Calculated properties

[hybrid DFT (HSE06)] Y4OsBr4 [C2/c]: calculated electronic band gap = 1.30 eV
[r2SCAN+rVV10] ZnC2H6 [P21/c]: energy above hull (E_hull) = 156 meV/atom, atomisation energy per atom = 3.52 eV/atom, density = 1.92 g/cm³